DFT results

- F on O's site in amorphous In-Ga oxide (In:Ga = 2:1), at an O site originally bonded to Ga at 1.83 Å, In at 2.03 Å, In at 2.11 Å, Fermi level at the conduction band minimum, against ½F2 and ½O2: HSE (remark: a learned potential made the glass; not checked against measurements; one site in one model; the ion has left its site, so it's more like an interstitial near a neutral vacancy) formation energy (charge -1) 0.99 eV
- zinc-blende GeSi (F-43m, cubic), sodium interstitial (Na_i), ordered structure, +1 charge state, defect concentration 1×10²⁰ cm⁻³, electron-phonon scattering neglected: r2SCAN + T-matrix and Boltzmann transport (remark: this method missed its lab check on dopants that give free carriers; the real, disordered material conducts heat much less well) lattice thermal conductivity at 200 K 125 W/(m K), lattice thermal conductivity at 400 K 66.7 W/(m K), lattice thermal conductivity at 600 K 46.4 W/(m K)
- B-doped wurtzite AlN with B on 8.33% of cation sites, single-domain (0001) epitaxial film, +3% biaxial strain, alloy modeled by one Al44B4N48 SQS: GGA-PBEsol (remark: not checked against measurements) piezoelectric constant e33 2.28 C/m², piezoelectric constant e31 -0.46 C/m², piezoelectric constant e15 -0.05 C/m², piezoelectric constant e31,f of a clamped film -1.36 C/m²
- an isolated pair of neutral Mn and Fe atoms, lowest electronic state found, positive if the Fe end is positive: scalar-relativistic r2SCAN dipole moment (0.2 Å apart) 0.25 D, dipole moment (0.25 Å apart) 0.10 D, dipole moment (0.3 Å apart) 0.05 D, dipole moment (0.35 Å apart) -2.12 D, dipole moment (0.4 Å apart) -1.25 D, dipole moment (0.45 Å apart) -0.77 D
- alpha-Ga2O3 (R-3c), N on O's site: G₀W₀@r2SCAN + r2SCAN relaxation energies (remark: the host's gap may be too narrow; not converged with the cell's size; not checked against measurements) transition level above valence band (0/-1) 2.38 eV [experimental value: Ga2O3 (β, C2/m): defect level above the valence band = 0.165 eV (film, for N, acceptor)]
- a-InGaZnO (In:Ga:Zn = 3:2:1), O atom (bonded to 3 In and 1 Ga; 3.17 Å from the defect) at interstitial H (charge +1; as a hydroxyl; nearest metals Ga at 2.4 Å, Ga at 2.7 Å, In at 2.8 Å, Ga at 3.1 Å and Ga at 3.4 Å): HSE06 on r2SCAN geometries (remark: such values missed their lab check; a learned potential made the glass) quadrupole coupling C_Q of ¹⁷O 2.66 MHz
- baddeleyite (zirconia), oxygen divacancy (VO–VO), charge +1, spin 1/2, on the O site with 4 Zr at a mean 2.21 Å and the O site with 3 Zr at a mean 2.09 Å, about C1 symmetry, nucleus: Zr with 5 O at 2.03 to 2.23 Å, 3.47 Å from the atom with the most spin: PBEsol on HSE06 geometries (remark: hardly checked against measurements for such a metal; the orbital term is left out, and may be large; the isotropic part lacks core polarization) axial ⁹¹Zr hyperfine coupling b (A∥ = a + 2b) -10.7 MHz
- bixbyite In2O3 (Ia-3), Al migration by the interstitial mechanism, path: the lowest for long-range travel, charge +3: r²SCAN (remark: not checked against measurements) migration barrier 1.62 eV, migration volume (positive if pressure raises the barrier) -3.5 Å³, slope of the migration barrier with tensile biaxial strain in the (001) plane (minimum over orientations) -18 meV/%, slope of the migration barrier with tensile biaxial strain in the (001) plane (maximum over orientations) 64 meV/%, slope of the migration barrier with tensile strain under uniaxial stress along [110] (minimum over orientations) -45 meV/%, slope of the migration barrier with tensile strain under uniaxial stress along [110] (maximum over orientations) 89 meV/%